Calculated properties

Calculations on Ti2VTe4 [C2/m] with r²SCAN yield an atomic volume of 25.0 Å^3/atom.
Calculations on Hf6Zr3O(201) surface [Cmc21] with r²SCAN yield a surface formation energy of 2.15 J/m2.
With r²SCAN, we obtain for Cs2K2Au [P4/mmm] a bulk modulus of 5 GPa.
Calculations on CaBiVO5 [Pbca] with r2SCAN+U yield a calculated Eg^dir of 3.71 eV.
With r²SCAN, we obtain for Pr2InGe2(301) surface [P4/mbm] a work function φ of 3.52 eV.
With r²SCAN, we obtain for the (110) surface of Hf3ZrN [Cm] a surface formation energy of 2.16 J/m2.
With r2SCAN, against HSE06's band edges, we obtain for a H interstitial defect (H_i) in Cu2CdSiSe4 [Pmn21] an EC − ED of 0.74 eV, a depth of the defect's deepest level from the nearer band edge of 0.74 eV, an energy of the defect's acceptor level (E_VBM = 0) of 0.83 eV and a H⁺ interstitial formation energy at the valence band edge of 1.05 eV.
Calculations on Sc4AsS2(131) surface [Cmcm] with r²SCAN yield a surface formation energy of 1.02 J/m2.